Within MACE-MPA-0 (machine-learned potential), ordered Sn0.125Si0.875 (P-43m) is found to have a G_VRH of 39.58 GPa, a modulus of elasticity (Hill average) of 102.2 GPa, a second-order elastic constant C11 of 121.8 GPa, a second-order elastic constant C12 of 61.02 GPa and a second-order elastic constant C44 of 47.27 GPa.

Ga5N4As (R3m) was studied in GFN1-xTB (tight binding), where its G_VRH equals 37.88 GPa, its modulus of elasticity (Hill average) equals 98.37 GPa, its second-order elastic constant C11 equals 138.5 GPa, its second-order elastic constant C12 equals 53.47 GPa, its second-order elastic constant C13 equals 47.42 GPa and its second-order elastic constant C33 equals 158.8 GPa.

Within SevenNet-0 (machine-learned potential), La2AlRuO6 (R-3) is found to have a G_VRH of 41.04 GPa, a modulus of elasticity (Hill average) of 114.2 GPa, a Poisson's ratio from the Hill-averaged bulk and shear moduli of 0.391, a polycrystalline longitudinal sound velocity of 5.750 km/s, a S-wave velocity of the polycrystalline material of 2.434 km/s and an elastic-constant Debye temperature TD of 357.6 K.

Within SevenNet-l3i5+D3(BJ) (machine-learned potential), RbNaTa2O6 (P4/mmm) is found to have a G_VRH of 104.5 GPa, a modulus of elasticity (Hill average) of 265.4 GPa, a second-order elastic constant C11 of 420.9 GPa, a second-order elastic constant C12 of 80.24 GPa, a second-order elastic constant C13 of 73.29 GPa and a second-order elastic constant C33 of 432.6 GPa.

CsRbSn2Cl6 (P4/mmm) was studied in PET-OMAD-S+D3(BJ) (machine-learned potential), where its G_VRH equals 10.58 GPa, its modulus of elasticity (Hill average) equals 27.97 GPa, its second-order elastic constant C11 equals 64.11 GPa, its second-order elastic constant C12 equals 6.96 GPa, its second-order elastic constant C13 equals 7.34 GPa and its second-order elastic constant C33 equals 64.51 GPa.

Sc2BiAlO6 (R3) was studied in MACE-MPA-0 (machine-learned potential), where its G_VRH equals 69.97 GPa, its modulus of elasticity (Hill average) equals 180.3 GPa, its second-order elastic constant C11 equals 269.0 GPa, its second-order elastic constant C12 equals 123.1 GPa, its second-order elastic constant C13 equals 78.56 GPa and its second-order elastic constant C33 equals 202.7 GPa.

Cd2Sn2GeO8 (C2/m) was studied in MACE-MPA-0 (machine-learned potential), where its G_VRH equals 36.04 GPa, its modulus of elasticity (Hill average) equals 97.44 GPa, its Poisson's ratio from the Hill-averaged bulk and shear moduli equals 0.352, its polycrystalline longitudinal sound velocity equals 5.154 km/s, its S-wave velocity of the polycrystalline material equals 2.463 km/s and its elastic-constant Debye temperature TD equals 340.1 K.

NbCl2Br2 (Cm) was studied in PBE+D3(BJ), where its G_VRH equals 8.98 GPa and its modulus of elasticity (Hill average) equals 22.88 GPa.

Within PET-OMat-S (machine-learned potential), MnNbBi2 (P-3m1) is found to have a G_VRH of 24.15 GPa, a modulus of elasticity (Hill average) of 63.24 GPa, a second-order elastic constant C11 of 63.91 GPa, a second-order elastic constant C12 of 43.85 GPa, a second-order elastic constant C13 of 51.08 GPa and a second-order elastic constant C33 of 92.26 GPa.

CuPt-ordered In0.5Ga0.5As was studied in DFT (LDA) (remark: doubtful), where its G_VRH equals 33.63 GPa, its modulus of elasticity (Hill average) equals 85.94 GPa, its Poisson's ratio from the Hill-averaged bulk and shear moduli equals 0.278, its HV (empirical estimate) equals 5.078 GPa, its polycrystalline longitudinal sound velocity equals 4.430 km/s and its S-wave velocity of the polycrystalline material equals 2.457 km/s.

Within PET-OMat-S (machine-learned potential), B3PAsSb (P3m1) is found to have a G_VRH of 104.3 GPa, a modulus of elasticity (Hill average) of 243.3 GPa, a second-order elastic constant C11 of 265.1 GPa, a second-order elastic constant C12 of 52.47 GPa, a second-order elastic constant C13 of 40.54 GPa and a second-order elastic constant C33 of 297.7 GPa.

Ga2AlNAs2 (P3m1) was studied in PET-MAD-S 1.6 (machine-learned potential), where its G_VRH equals 42.94 GPa, its modulus of elasticity (Hill average) equals 111.2 GPa, its second-order elastic constant C11 equals 139.2 GPa, its second-order elastic constant C12 equals 68.68 GPa, its second-order elastic constant C13 equals 49.46 GPa and its second-order elastic constant C33 equals 203.1 GPa.

Within SevenNet-l3i5 (machine-learned potential), LiAgTa2O6 (R3) is found to have a G_VRH of 55.26 GPa, a modulus of elasticity (Hill average) of 141.2 GPa, a second-order elastic constant C11 of 183.4 GPa, a second-order elastic constant C12 of 55.78 GPa, a second-order elastic constant C13 of 69.66 GPa and a second-order elastic constant C33 of 197.1 GPa.

Within SevenNet-0+D3(BJ) (machine-learned potential), zinc-blende MgO is found to have a G_VRH of 46.71 GPa, a modulus of elasticity (Hill average) of 124.5 GPa, a second-order elastic constant C11 of 153.3 GPa, a second-order elastic constant C12 of 109.3 GPa and a second-order elastic constant C44 of 76.88 GPa. In the lab, MgO (cubic, Fm-3m) shows a shear modulus of 130.3 GPa. In the lab, MgO (phase not stated) shows a Young's modulus of 310 GPa (single crystal, 298 K, whisker, along whisker axis).

Within PBE+D4, WZ GaAs is found to have a G_VRH of 42.21 GPa, a modulus of elasticity (Hill average) of 105.4 GPa, an E − EZB of 13.55 meV per atom, a Poisson's ratio from the Hill-averaged bulk and shear moduli of 0.249 and a HV (empirical estimate) of 6.374 GPa. When GaAs (F-43m) is measured, the Poisson's ratio is 0.24 and the Knoop hardness is 731 kgf/mm², or 7.17 GPa (298 K). When GaAs (phase not stated) is measured, the shear modulus is 46.6 GPa (isotropic average). When GaAs (zincblende, F-43m) is measured, the Young's modulus is 120 GPa.

marcasite-type RuP2 (Pnnm) was studied in PET-MAD-S 1.6+D3(BJ) (machine-learned potential), where its G_VRH equals 129.3 GPa, its modulus of elasticity (Hill average) equals 300.6 GPa, its Poisson's ratio from the Hill-averaged bulk and shear moduli equals 0.163, its polycrystalline longitudinal sound velocity equals 7.141 km/s, its S-wave velocity of the polycrystalline material equals 4.533 km/s and its elastic-constant Debye temperature TD equals 610.9 K.

Within PET-OMat-S (machine-learned potential), WNbAl10 (P312) is found to have a G_VRH of 90.93 GPa, a modulus of elasticity (Hill average) of 213.8 GPa, a second-order elastic constant C11 of 211.8 GPa, a second-order elastic constant C12 of 45.62 GPa, a second-order elastic constant C13 of 60.78 GPa and a second-order elastic constant C33 of 232.6 GPa.

BeSeO4 (I-4) was studied in MACE-MPA-0 (machine-learned potential), where its G_VRH equals 28.99 GPa, its modulus of elasticity (Hill average) equals 67.53 GPa, its second-order elastic constant C11 equals 78.12 GPa, its second-order elastic constant C12 equals -11.77 GPa, its second-order elastic constant C13 equals 27.16 GPa and its second-order elastic constant C33 equals 70.93 GPa.

Within PET-OMat-S (machine-learned potential), MnCoPd (I4mm) is found to have a G_VRH of 54.83 GPa, a modulus of elasticity (Hill average) of 145.9 GPa, a Poisson's ratio from the Hill-averaged bulk and shear moduli of 0.330, a polycrystalline longitudinal sound velocity of 4.877 km/s, a S-wave velocity of the polycrystalline material of 2.456 km/s and an elastic-constant Debye temperature TD of 345.1 K.

sulphotsumoite (Bi3Te2S) was studied in PET-OMat-S+D3(BJ) (machine-learned potential), where its G_VRH equals 15.54 GPa, its modulus of elasticity (Hill average) equals 41.13 GPa, its second-order elastic constant C11 equals 65.11 GPa, its second-order elastic constant C12 equals 28.80 GPa, its second-order elastic constant C13 equals 29.86 GPa and its second-order elastic constant C33 equals 46.15 GPa.

Ru (Fm-3m) was studied in CHGNet 0.3.0 (machine-learned potential), where its G_VRH equals 43.85 GPa, its modulus of elasticity (Hill average) equals 125.1 GPa, its second-order elastic constant C11 equals 303.6 GPa, its second-order elastic constant C12 equals 273.8 GPa, its second-order elastic constant C44 equals 86.94 GPa and its Poisson's ratio from the Hill-averaged bulk and shear moduli equals 0.426. Experiment gives Ru (hcp, P63/mmc) a shear modulus of 173 GPa (298 K, annealed), a Young's modulus of 432 GPa and a Poisson's ratio of 0.25 (298 K, annealed).

Ni5Pd3 (I4/mmm) was studied in MACE-MPA-0 (machine-learned potential), where its G_VRH equals 80.33 GPa, its modulus of elasticity (Hill average) equals 210.6 GPa, its second-order elastic constant C11 equals 305.0 GPa, its second-order elastic constant C12 equals 97.00 GPa, its second-order elastic constant C13 equals 156.6 GPa and its second-order elastic constant C33 equals 239.4 GPa.

Within PET-MAD-S 1.6 (machine-learned potential), B3AlP3Sb (Amm2) is found to have a G_VRH of 77.57 GPa, a modulus of elasticity (Hill average) of 191.0 GPa, a Poisson's ratio from the Hill-averaged bulk and shear moduli of 0.231, a HV (empirical estimate) of 11.71 GPa, a polycrystalline longitudinal sound velocity of 7.690 km/s and a S-wave velocity of the polycrystalline material of 4.547 km/s.

AlGa2N3 (P-3m1) was studied in MACE-MPA-0 (machine-learned potential), where its G_VRH equals 126.8 GPa, its modulus of elasticity (Hill average) equals 318.2 GPa, its second-order elastic constant C11 equals 432.0 GPa, its second-order elastic constant C12 equals 127.8 GPa, its second-order elastic constant C13 equals 85.83 GPa and its second-order elastic constant C33 equals 485.1 GPa.

ScLaO3 (C2/c) was studied in MACE-MPA-0 (machine-learned potential), where its G_VRH equals 72.77 GPa, its modulus of elasticity (Hill average) equals 186.0 GPa, its Poisson's ratio from the Hill-averaged bulk and shear moduli equals 0.278, its polycrystalline longitudinal sound velocity equals 6.458 km/s, its S-wave velocity of the polycrystalline material equals 3.580 km/s and its elastic-constant Debye temperature TD equals 497.9 K.

ScBiTi2O6 (R3) was studied in SevenNet-l3i5 (machine-learned potential), where its G_VRH equals 37.63 GPa, its modulus of elasticity (Hill average) equals 103.8 GPa, its second-order elastic constant C11 equals 225.4 GPa, its second-order elastic constant C12 equals 133.8 GPa, its second-order elastic constant C13 equals 111.4 GPa and its second-order elastic constant C33 equals 159.0 GPa.

ordered Zr0.5Ti0.5H (Pmm2) was studied in PET-OMat-S (machine-learned potential), where its G_VRH equals 22.15 GPa and its modulus of elasticity (Hill average) equals 62.37 GPa.

Within SevenNet-0 (machine-learned potential), simple cubic Bi is found to have a G_VRH of 20.49 GPa, a modulus of elasticity (Hill average) of 53.05 GPa, a second-order elastic constant C11 of 110.3 GPa, a second-order elastic constant C12 of 9.37 GPa, a second-order elastic constant C44 of 10.04 GPa and a Poisson's ratio from the Hill-averaged bulk and shear moduli of 0.294. Measurements on Bi (R-3m) find a shear modulus of 12 GPa (static) and a Poisson's ratio of 0.33 (isotropic). Measurements on Bi (rhombohedral, R-3m) find a Young's modulus of 31.9 GPa.

Within MEAM (force field), CsCl-type PtAl is found to have a G_VRH of 67.94 GPa, a modulus of elasticity (Hill average) of 186.4 GPa, a relative total energy (P213 phase taken as zero) of -202.1 meV per atom and a Poisson's ratio from the Hill-averaged bulk and shear moduli of 0.372.

InGaAlAs3 (P3m1) was studied in DFT-PBEsol, where its G_VRH equals 32.86 GPa, its modulus of elasticity (Hill average) equals 84.12 GPa, its second-order elastic constant C11 equals 110.7 GPa, its second-order elastic constant C12 equals 45.28 GPa, its second-order elastic constant C13 equals 31.99 GPa and its second-order elastic constant C33 equals 133.5 GPa.

Within MACE-MPA-0 (machine-learned potential), In2CO (P-6m2) is found to have a G_VRH of 31.08 GPa, a modulus of elasticity (Hill average) of 84.20 GPa, a second-order elastic constant C11 of 130.2 GPa, a second-order elastic constant C12 of 94.54 GPa, a second-order elastic constant C13 of 68.14 GPa and a second-order elastic constant C33 of 146.2 GPa.

Within PET-OMat-S (machine-learned potential), TiMn6Al3As3 (P-6m2) is found to have a G_VRH of 90.89 GPa, a modulus of elasticity (Hill average) of 221.3 GPa, a second-order elastic constant C11 of 274.4 GPa, a second-order elastic constant C12 of 100.2 GPa, a second-order elastic constant C13 of 39.40 GPa and a second-order elastic constant C33 of 273.3 GPa.